Formula  Space group  Case  Functional  Remark  Result
SrO2  #63  (100) surface, 10.3 Å film  HSE06 hybrid DFT  -  calculated smallest valence-to-conduction band gap at the same k-point 3.997 eV
ScRuIn  #107  -  r2SCAN+D3(BJ)  -  calculated VBM–CBM gap 0.29 eV
Hf2O  #136  -  r2SCAN+D3(BJ)-ATM  -  DOS near EF (about ±0.4 eV) 0.422 states/eV per atom
FeIr3Ag2Rh10  #25  far pair  DFT-LDA  -  DOS near EF (about ±0.4 eV) 1.338 states/eV per atom; spin polarization near EF -2.35 %; maximum spin magnetic moment on a single atom 2.912 Bohr magnetons
VNi5P  #123  -  HSE12  -  calculated VBM–CBM gap 0.00 eV
Rb3LaCl6  C2/m  (010) surface, 16.0 Å film  AM05  -  CBM depth below vacuum 1.93 eV
Y6CSe5  #12  neutral native C interstitial, 36-atom cell, from the pure elements  r2SCAN meta-GGA  -  defect formation enthalpy ΔHf -0.65 eV
SrSnO3  #74  Ru at the Sn position, 1 in 6  DFT (PBEsol)  -  net spin magnetization integrated over the cell 2 Bohr magnetons; maximum spin magnetic moment on a single atom 1.185 Bohr magnetons
ordered In0.5Al0.5Sb  #160  (11-20) surface, 4.5 Å film  r2SCAN meta-GGA  -  mean NN distance 2.673 Å; distance between the top and bottom atomic planes of the slab 3.033 Å; shortest interatomic distance 2.622 Å
CuBiHfS4  #74  Zr at the Hf position, 1 in 4  HSE06 hybrid DFT  -  calculated max. energy gap near EF 1.160 eV; calculated E_gap (HOMO-LUMO) 1.160 eV
TiRuAl5  #123  Nb at the Ti position, 1 in 4  r2SCAN+SOC  -  DOS near EF (about ±0.4 eV) 0.394 states/eV per atom
NbSn2S6  #148  neutral Sn-on-Nb antisite, 36-atom cell, from the pure elements  PET-OMat-S (machine-learned potential)  doubtful: it includes the strain energy of another functional's geometry  defect formation enthalpy ΔHf 1.68 eV